First-principles data

Crystal, Symmetry, System, Functional, Electronic DOS in a window of about ±0.2 eV centered on the Fermi energy [states/eV per atom], Spin polarisation of the electronic states near the Fermi level [%], max. atomic spin moment m_s [μ_B]
BiAuCo2, P2_1, under 4 GPa pressure, GGA-PBEsol, 1.255, -57.86, 1.591